Simulation summary

crystal; space group; system; theory; remark; result
otherwise H-covered Si(001)-2×1 with rebonded SB steps; -; reaction SbH3(g) → SbH2* + H* (dissociative adsorption) at the two atoms of the upper terrace's last dimer (bare Si and bare Si), 4.73 nm² cell; transition-state theory on HSE06-D3(BJ)//r2SCAN+rVV10; "r2SCAN+rVV10 missed its lab check on barriers; a barrierless path may exist; a lower path may exist"; "log10 of the rate in s⁻¹ per unoccupied site for gas-phase reactant at 1 Torr crossing the barrier at 600 °C 4.5; log10 of the rate in s⁻¹ per unoccupied site for gas-phase reactant at 1 Torr crossing the barrier at 800 °C 4.2; log10 of the rate in s⁻¹ per unoccupied site for gas-phase reactant at 1 Torr crossing the barrier at 1000 °C 4.1; lg(k/s⁻¹), adsorbed state → TS, at 400 °C 12.2; lg(k/s⁻¹), adsorbed state → TS, at 600 °C 12.3; lg(k/s⁻¹), adsorbed state → TS, at 800 °C 12.4"
W(001)/orthorhombic Hf0.5Zr0.5O2/W(001) stack with 6.0 extra O atoms per nm²; -; "added O atom (bonded to 2 Zr at 2.04 to 2.06 Å and 1 W at 2.07 Å; 1.9 Å into the orthorhombic Hf0.5Zr0.5O2 from the electrode's outer plane that the polarization points towards) at interstitial O (1.9 Å into the orthorhombic Hf0.5Zr0.5O2 from the electrode's outer plane that the polarization points towards) in a stack"; PBEsol ΔSCF on r2SCAN geometries; "atoms' shifts narrowly missed their lab check; one small model of the interface; the stack has a lower, rebuilt form; includes a wider rearrangement of the stack; the shift's zero is unsure by a few tenths of an eV"; "O 1s core-level shift vs. the average line 3–5.5 Å from the metal in pristine orthorhombic Hf0.5Zr0.5O2 -0.49 eV; initial-state part of the O 1s shift (relative to the mean line 3 to 5.5 Å from the metal in the orthorhombic Hf0.5Zr0.5O2 without the defect) -0.06 eV; final-state (screening) part of the O 1s shift (relative to the mean line 3 to 5.5 Å from the metal in the orthorhombic Hf0.5Zr0.5O2 without the defect) -0.43 eV"
atomic H adlayer on the Si-terminated TaSi2(10-12) surface; -; 9.8 H atoms/nm²; RPBE on rescaled rev-vdW-DF2 geometries; "the same calculation in rev-vdW-DF2 missed its lab check on pure metals; metastable, as a structure with another adatom moved lies lower"; ΔE_ads per H atom referenced to ½ H2(g), exothermic negative -0.09 eV
OH-terminated amorphous SiO2 (4.1 OH nm⁻²); -; "band of the bend of OH bonded to Hf and Si (mixed with the Si-O stretch of O bonded to Hf and Si; one mode per cell) at the reacting site after the step O-H* + O-Hf(OH)3* → (O)2Hf(OH)2* + H2O (earlier: HfCl4 binds at O-H and loses Cl as HCl, then H2O replaces the grafted group's Cl with OH, releasing HCl (three times)), 1.5 nm² cell"; DFT (PBEsol); "not checked against measurements; one small patch, and a learned potential made the glass; the product may have lower forms"; out-of-plane IR intensity per cell 0.0 km/mol
amorphous Ga2O3; -; Ga atom (bonded to 5 O at 1.86 to 2.13 Å), defect-free, quenched sample 7; r2SCAN with semicore states; "such values missed their lab check; a learned potential made the glass"; gallium-71 quadrupolar coupling C_Q 12.2 MHz
amorphous ternary oxide containing gallium and zinc in a mole ratio of 1 to 1; -; O atom (neighbours Ga at 1.81 Å (which has 4 O), Ga at 1.82 Å (4 O), Zn at 2.03 Å (5 O)), defect-free, quenched sample 5, 1 eV broadening, energy scale calibrated to ZnO's measured peak; r2SCAN with half a core hole; "such values missed their lab check; a learned potential made the glass"; "rising-edge energy at 0.25 Mb in the O K-edge absorption spectrum 532.89 eV; normalized first moment of the O K-edge XAS spectrum over 528–548 eV 539.44 eV; E_peak of the O K-edge absorption (single peak) 537.5 eV"
molybdenum (Mo); Im-3m, cubic; Re randomly substituted for Mo, 25.0 per 100 lattice sites; DFT (PBEsol); -; electronic density of states at the Fermi energy, N(E_F) 0.85 states/(eV atom)
monoclinic zirconium(IV) oxide; -; pair made of a C-for-O substitution and a Ti-for-Zr substitution, charge -1, spin 1/2, on the O site with 4 Zr at a mean 2.21 Å, about C1 symmetry, nucleus: O with 1 Ti at 2.02 Å and 2 Zr at 2.06 to 2.13 Å, 2.74 Å from the atom with the most spin; r2SCAN on HSE06 geometries; this charge is never the stable one; "nuclear quadrupole coupling constant of ¹⁷O -1.17 MHz; Voronoi atomic spin population ρ 0.015 electrons"
θ-aluminum(III) oxide; -; pair made of a Si-for-Al substitution and a Si-for-Al substitution, charge 0, Cs symmetry, atom: the other of the defect's two Si, with 4 O and 1 Si as neighbours; HSE06 at r2SCAN's lattice; -; Einstein wavenumber ν̃_E in the stiffest direction with the remaining atoms held fixed 562 1/cm
H diffusion along a Σ9 symmetric tilt grain boundary in bcc W with (114) boundary plane and [1-10] tilt axis; -; -; RPBE; the same calculation in r2SCAN missed its lab check; "interstitial H migration energy along [1-10] 0.23 eV; interstitial H migration energy along [22-1] 1.07 eV"
Mo(110)/w-Al0.67Sc0.33N(0001)/Mo(110) capacitor in short circuit; -; 8 cation planes thick, ordered alloy with zigzag chains of the rarer cation, at -2% biaxial strain, bcc Mo strained to fit the film, abrupt single-domain model, at the interface that the polarization points toward; r2SCAN+rVV10; "not checked against measurements; the electrode is strained by up to 6.3%"; "interfacial N–Mo contact density (N in the film, Mo in the electrode) 1.3 per nm²; d_min(N_film–Mo_electrode) 2.54 Å; mean separation of film N and electrode Mo atoms in contact across the interface 2.54 Å; interfacial Al–Mo contact density (Al in the film, Mo in the electrode) 17.6 per nm²; d_min(Al_film–Mo_electrode) 2.75 Å; mean separation of film Al and electrode Mo atoms in contact across the interface 2.98 Å"
gas-phase dissociation Co(EtCp)(OH) → Co(EtCp) + OH; -; -; PBE0-D3(BJ)//ωB97X-D3(BJ); not checked against measurements; BDE(0 K) 4.20 eV